We ran PET-MAD-S 1.6 (machine-learned potential) on monoclinic Co4 Lu1 Y3 in Cm, No. 8 (at 5 GPa) and found that its volume per atom is 18.6 Å³ per atom.